Computed values

Q: What does HSE06 + transition-state theory with a kT/h prefactor give for an O vacancy near the interface of SiO2 on the polar faces of GaN (1.2 Å into the amorphous SiO2 from interface 1, the Ga face, (0001), of GaN against SiO2, total charge +1, reaction: H in the O vacancy → the vacancy + H on a nearby anion) (remark: one path at one site in one model; the products have a lower arrangement; not checked against measurements)?
A: The log10 of the reverse-reaction rate per second with zero-point vibrational energy correction, 125 °C is -3.8 and the log10 of the reverse-reaction rate per second with zero-point vibrational energy correction, 400 °C is 3.2.

Q: What does transition-state theory on optB88-vdW//r2SCAN+rVV10 give for the reaction O-H* + SiMe2(nOct)(NMe2) → O-SiMe2(nOct)* + HNMe2 (SiMe2(nOct)(NMe2) = (dimethylamino)dimethyl(octyl)silane) on amorphous Al2O3 with 7.2 OH per nm² (2.22 nm² cell, gas at 10 Pa) (remark: r2SCAN+rVV10 missed its lab check on sticking probabilities; a lower path may exist; crowded by its periodic images; one patch of a glass that a learned potential made; the slab has a lower form)?
A: The Arrhenius E_a of the reaction from the adsorbed state at 250 °C is 1.22 eV and the common logarithm of the forward reaction rate coefficient (per second, from the adsorbed state) at 250 °C is 1.3.

Task: estimate the ωB97M-V with measured sublimation enthalpies and rev-vdW-DF2's formation energy of the solid result for the net ALD reaction TiBr4(g) + 4 SiH2Cl2(g) → TiSi2(s) + 8 HCl(g) + 2 SiBr2(g) (remark: this method missed its lab check).
Answer: enthalpy of reaction at 298 K 7.84 eV

Q: What does r2SCAN+rVV10 give for a surface Si atom (bonded to 3 N, and to C of the adsorbate; 0.1 Å below the adsorbate-free surface's top heavy atom) beside reacted SiMe3Cl (split into C3H8Si (on N and Si), H (on N) and Cl (on Si)) on bare (0001) face of beta-Si3N4 (surface coverage 0.67 nm⁻²) (remark: the surface is metastable, as it has a lower form; other products may be lower)?
A: The shortest Si–N bond length is 1.63 Å, the d_max(Si–N) is 1.87 Å and the Si(surface)-C(adsorbate) bond distance is 1.86 Å.

Task: estimate the LDA on r2SCAN+rVV10 geometries result for a freestanding (-111)-oriented monoclinic HfO2 (P21/c) thin film with a thickness of 10 cation layers (before adsorption) (remark: not checked against measurements).
Answer: surface energy per unit area (mean of both faces) 1.40 J m⁻², relative energy ΔE referenced to monoclinic P21/c bulk 189.7 meV per cation and absolute vacuum-level difference between the two surfaces 0.00 eV

Q: What does DFT (PBEsol) give for the band of the C-H stretch of CH2 bonded to C and N (the higher in wavenumber of 2 such; 2 modes per cell) at the reacting site after the step Si-H* + Hf(NEtMe)4 → Si-Hf(NEtMe)3* + HNEtMe on 2×1-reconstructed (100) face of silicon with one hydrogen atom chemisorbed on every dimer atom (computational cell 1.2 nm² in area) (remark: not checked against measurements; the product may have lower forms)?
A: The surface-normal component of the infrared intensity per cell is 1.0 km/mol.

Task: estimate the DFT (r2SCAN) result for a pair made of an arsenic substitutional and oxygen in an interstitial position (As_Ge–O_i) in diamond-cubic Ge in Fd-3m (experimental lattice constants, q = +1).
Answer: Bader charge of one Ge atom 4.8 Å from the defect center 0.00 e, Bader charge of one Ge atom 5.0 Å from the defect center -0.02 e and Bader charge of one Ge atom 5.3 Å from the defect center 0.00 e

Task: estimate the r2SCAN+rVV10 result for perovskite-phase BaTiO3 with Y occupying 1 of the Ti sites and F occupying 1 of the O sites in 8 formula units (most stable configuration found, fully relaxed cell, P1 symmetry) (remark: not checked against measurements).
Answer: fractional contribution of oxygen to the valence band edge 0.99, proportion of the conduction band edge derived from titanium states 0.89 and proportion of the conduction band edge derived from oxygen states 0.09